r2SCAN+rVV10 predicts that C9H12N2O4 (Cc) has an energy offset between the first and second valence bands of 0.00 eV.
r2SCAN+rVV10 gives C20H8Br2O2 (P21/c) an energy offset between the first and second valence bands of 0.00 eV.